Computed values

compound, space group, case, method, remark, result
Ta5C3As2, "R-3m, No. 166", cell parameters taken from Ta5C3P2, r2SCAN+SOC, -, N(E) within ~0.2 eV of E_F 0.352 states/eV per atom
InYTe2, "P4/mmm, No. 123", -, HSE06 hybrid DFT, doubtful: it includes the strain energy of another functional's geometry, enthalpy of formation -0.95 eV per atom